DFT results

Formula, Space group, System, Method, Substitutional energy [eV]
ordered Ge0.5SiSn0.5C, P3m1, "B incorporated on the C sublattice (site 4 of 4), 1 out of 12", SevenNet-l3i5 (machine-learned potential), 0.3